Calculations on an In atom (bonded to 6 O; 3.61 Å from the defect) at an O vacancy (charge +2; the missing O was bonded to 2 Ga and 2 Zn; nearest metals Ga at 2.1 Å, Zn at 2.2 Å, Zn at 2.3 Å, Ga at 2.3 Å and In at 3.4 Å) in amorphous InGaZnO$_{4}$ cooled from the melt at 3 K/ps with HSE06 on r2SCAN geometries (remark: such values missed their lab check, which had only other elements; a learned potential made the glass; the sign means little, as η is near 1) yield a ¹¹⁵In quadrupolar coupling constant C_Q of 228 MHz.